Calculated properties

Task: estimate the r²SCAN result for GaAu3Pd4 (I4/mmm, tetragonal).
Answer: unscreened plasma energy of free electrons 4.19 eV, least unscreened plasma energy over polarisations 4.09 eV, plasmonic quality −ε1/ε2 at 633 nm 0.47, sunlight absorbed by an opaque piece 34 %, daylight through a 10 nm film 26 % and width of hyperbolic range 0.00 eV